Simulation summary

MoMnIr₂ (space group P4/mmm) was studied in r2SCAN, where its site moments (Mo) equals -0.90 μB, its site moments (Mn) equals 2.95 μB and its site moments (Ir) equals -0.21 μB.
K2InCrF6 (space group Pmmn) was studied in r²SCAN+U, where its site moments (Cr) equals 2.38 μB.
Ni₈RuSe₈ (space group Fm-3m) was studied in r2SCAN, where its site moments (Ni) equals 0.06 μB.
Sc₃Co₂In₄ (space group P-6) was studied in r2SCAN, where its site moments (Sc) equals 0.12 μB.
Within r2SCAN, Sr₃EuHf₄O₁₂ (space group Pm) is found to have a site moments (Eu) of 6.73 μB.
Within r2SCAN, Zr₄Fe₂Al₅ (space group P2/m) is found to have a site moments (Fe) of 2.07 μB.
Y₂CuP (space group Amm2) was studied in r2SCAN, where its site moments (Cu) equals 0.04 μB.
Within r2SCAN, Rh₂MnIn (space group P4/mmm) is found to have a site moments (Rh) of 0.37 μB and a site moments (Mn) of 3.97 μB.